Simulation summary

| Crystal | Symmetry | Case | Functional | Atomic volume [A^3/atom] |
|---|---|---|---|---|
| Sc3Ga4TiO12 | P-1 | - | DFT-r2SCAN | 11.6 |
| LiRh$_{2}$Al | Fm$\bar{3}$m | - | DFT-r2SCAN | 12.7 |
| PbTeSe3 | R3c | - | r2SCAN+rVV10 | 32.1 |
| Y$_{16}$Hf$_{15}$Sb$_{16}$ | I$\bar{4}$2m | spin polarization neglected | DFT-r2SCAN | 25.4 |
| CsGaSe2-mC16 | C2/c | - | r2SCAN+rVV10 | 33.3 |
| Li$_{7}$Co$_{8}$GaC$_{32}$O$_{32}$ | R3m | - | DFT-r2SCAN | 17.4 |
| AgCuBeGeTe$_{4}$ | I$\bar{4}$ | - | DFT-HSE06 | 27.2 |
| La$_{6}$Cu$_{7}$GaO$_{14}$ | R$\bar{3}$ | - | r2SCANh | 16.8 |